Computed values

When SrMgHfPt2 intermetallic (No. 119) is calculated with HISS+SOC, the calculated bandgap is 0.00 eV. We ran PBEsol on the point defect Se_Sb (site 1 of 4) in In3AlAs2Sb2 (No. 8) (1 in 8) (remark: doubtful) and found that its ΔE_sub is -0.49 eV. When ScFeAl2 intermetallic (No. 123) is calculated with PBEsol+DMFT, the calculated bandgap is 0.00 eV. When the point defect Ca_Mg in MgCeNi4 intermetallic (No. 216) (1 in 8) is calculated with r2SCAN (remark: doubtful: the moment doesn't fit the electron count, so bands are partly filled on this k-mesh), the total spin moment ms of the cell is 0.690 μB and the maximum atom-resolved spin moment is 0.159 μB. We ran PBEsol+DMFT on the (110) surface of Ir4Co intermetallic (No. 87) (8.4 Å film) and found that its calculated bandgap is 0.00 eV. When the (101) surface of Cr2B (dichromium boride) (No. 140) (11.4 Å film) is calculated with r2SCAN, the mean density of states in a window of roughly ±0.2 eV centred on EF is 0.832 states/eV per atom. We ran HSE06 on the neutral point defect Sn_Cu (next to 8 Pd and 4 Sn) in Pd4Cu3Sn2 intermetallic (No. 12) (36-atom cell, from the pure elements) (remark: doubtful: it includes the strain energy of another functional's geometry) and found that its formation enthalpy is 0.71 eV. We ran PBEsol on MoIr2Al intermetallic (No. 123) and found that its mean density of states in a window of roughly ±0.4 eV centred on EF is 0.384 states/eV per atom. We ran r2SCAN on the neutral point defect Va_C (next to 6 W) in titanium tungsten carbide Ti2W2C3 (No. 160) (28-atom cell, from the pure elements) and found that its formation enthalpy is -0.79 eV. When the (010) surface of HgSn3SbP (P21/m) (7.9 Å film) is calculated with r2SCAN, the workfunction is 4.35 eV. We ran PBEsol on the (100) surface of hafnium titanium nickel silicide HfTiNiSi2 (No. 119) (5.7 Å film) and found that its surface energy γ is 1.87 J/m^2. We ran r2SCAN+D3(BJ) on the Ag2SnSTe2(100) surface (No. 36) (13.2 Å film) and found that its VBM depth below vacuum is 5.09 eV. We ran N12 on the (010) surface of magnesium cadmium selenide MgCd2Se3 (No. 44) (12.8 Å film) (remark: doubtful: it includes the strain energy of another functional's geometry) and found that its surface energy γ is 0.25 J/m^2. We ran r2SCAN on the point defect Se_I in vacancy-ordered double perovskite cesium tellurium iodide (1 in 24) and found that its a is 11.85 angstrom, its avg. dopant–NN distance is 2.478 angstrom and its change in average atomic volume is -1.318 %. We ran optB86b-vdW on Sr3Ag11 (C2/m) and found that its mean density of states in a window of roughly ±0.4 eV centred on EF is 0.337 states/eV per atom. When Al substituting for Ge in stannite Cu2CdGeSe4 (I-42m) (1 in 4) is calculated with LDA (remark: doubtful: it includes the strain energy of another functional's geometry), the ΔE_sub is -1.39 eV.